Simulation summary

non-crystalline In–Ga–Zn oxide with [In]:[Ga]:[Zn] = 4:2:3, O vacancy (charge +2) by r2SCAN (remark: not checked against measurements; a learned potential made the glass; with the core hole its sign may differ; some sites aren't minima in HSE06; some sites include a lasting rearrangement of the glass) -> scatter (1σ) of the initial-state O 1s binding-energy shift (among 24 sites, each averaged over the O within 4 Å of the defect, relative to the same atoms without it) 0.11 eV
a-InGaZnO4 (cooling rate 3 K/ps), interstitial H (charge -1) by r2SCAN (remark: not checked against measurements; a learned potential made the glass; with the core hole its sign may differ; most sites include a lasting rearrangement of the glass; most sites probably have a lower form) -> scatter (1σ) of the initial-state O 1s binding-energy shift (among 31 sites, each averaged over the O within 4 Å of the defect, relative to the same atoms without it) 0.10 eV